r²SCAN on PBEsol geometries predicts that random substitution of copper by aluminum in monoclinic Al1 Cu1 (No. 12) (defect-to-lattice-site ratio 3.0:100, corresponding to 6% of the copper positions) has an electronic density of states at the Fermi energy, N(EF) of 0.22 states/(eV atom).
optB88-vdW//rev-vdW-DF2 gives an atomic H adlayer on N-terminated ε-TaN(101̄1) (supercell area of 1.12 nm²) (remark: not checked against measurements; lies above a mixture of thinner and denser layers in rev-vdW-DF2) an integral formation energy per adsorbate at 10.7 nm⁻², referred to gaseous H₂ of -0.66 eV.
CCSD(T)//ωB97X-D3(BJ) gives the gas-phase dissociative electron attachment e⁻ + GeH2(OH)2 → GeH2(OH)⁻ + OH (remark: not checked against measurements) a reaction threshold energy from thermochemistry at 0 K of 2.83 eV.
rev-vdW-DF2 predicts that the reaction Sc(CH3NC(CH3)NCH2)(Me-amd)2* → Sc(Me-amd)2* + CH3NC(CH3)NCH2* on Sc/Si-terminated ScSi(010) (axes c < a < b) (Me-amd: N,N'-dimethylacetamidinate) (remark: this method puts whole depositions too far uphill; the program warned about an electronic state) has a ΔE_rxn (species adsorbed separately) of -0.38 eV.
r²SCAN+rVV10//rev-vdW-DF2 gives the reaction cyclo[C(CH2CH3)(SiI2)CHCHCHCH]* → (EtCp)* + SiI2* on Si-terminated IrSi(011) (axes b < a < c) (remark: not checked against measurements) a ΔE_rxn (species adsorbed separately) of 0.07 eV.
r²SCAN+rVV10 predicts that the reaction O-H* + Ru(PhEt)(Et-chd) → O-Ru(PhEt)(Et-chd·H)* (Ru(PhEt)(Et-chd) = (1-ethyl-1,4-cyclohexadiene)(ethylbenzene)ruthenium) at a full inhibitor layer of trimethoxy(propyl)silane (bound by Si(nPr)(OMe)3 + H* → SiC5H13O2* + CH4O; 2.8 per nm²) on amorphous SiO₂ with 4.1 OH per 100 Å² of surface (surface cell area 1.45 nm²) (remark: not checked against measurements; a structure isn't fully relaxed; crowded by its periodic images; from a constrained structure, not a true saddle; one patch of a glass that a learned potential made; the slab has a lower form) has an activation barrier from the adsorbed state of 6.01 eV.
ωB97M-V/SMD//B3LYP-D4 gives the aqueous cleavage of the Si-O bond of Si(CH=CH2)(OH)2-OSiH3 (a cluster model of a low-k film or a silane's monolayer) by HF (extra explicit waters: 3, etchant: 1 M, mechanism: associative) (remark: this method missed its lab check; the change with temperature is unreliable) an overall free-energy barrier ΔG‡ (80 °C, largest climb from the reactants or any earlier minimum) of 64.4 kJ/mol and a base-10 logarithm of the per-bond Eyring rate in s⁻¹ at 80 °C and an etchant concentration of 1 mol L⁻¹ of 3.3.
r²SCAN+rVV10//rev-vdW-DF2 gives the reaction SiCl2N(CH3)2* → SiClN(CH3)2* + Cl* on Si-terminated tetragonal WSi2(112) (remark: the same calculation in rev-vdW-DF2 missed its lab check) an ETS − EIS, with the adsorbed reactant as initial state of 0.27 eV.
rev-vdW-DF2 gives dissociation of adsorbed B2 into 2 adsorbed B atoms on Ru(0001) (remark: not checked against measurements) a ΔE_rxn (species adsorbed separately) of 0.08 eV.
B3LYP-D4/C-PCM gives the second transition state in the aqueous cleavage of the Si-O bond of SiF3-OB(OH)3⁻ (a cluster model of borosilicate glass) by HF (3 further explicit waters, etchant at 1 mol/L, associative path; at this point: H transfer) a Si(central)–O(leaving) bond length of 1.675 Å and an abs(ν_imag) of 680 cm^-1.
r²SCAN+rVV10 gives the reaction O(surface) + 2 HF(g) → 2 F(surface) + H2O(g) on initially bare a-InGaZnO₄ after replacement of 7.7 O/nm² with F (2 F per O replaced) (1.16 nm² supercell) (remark: not checked against measurements; a rebuilt layer, which a real surface needn't reach; one patch of a glass that a learned potential made) an average ΔE of reaction over the coverage range from zero to the present coverage of -1.81 eV and an avg. reaction energy, initial coverage 6.0 nm⁻², final coverage as stated of -1.53 eV.
r²SCAN+rVV10 gives WCl₅ over fluorinated m-HfO₂(001) (7.6 F_br per nm²) (adsorbed as the whole molecule, 0.95 per square nanometre) (remark: one of several forms of this termination; the surface is metastable, as it has a lower form) a shortest bond from adsorbate Cl to surface Hf of 2.55 Å, a shortest bond from adsorbate W to surface O of 1.89 Å and a maximum adsorption-induced W–Cl bond length change of 0.380 Å.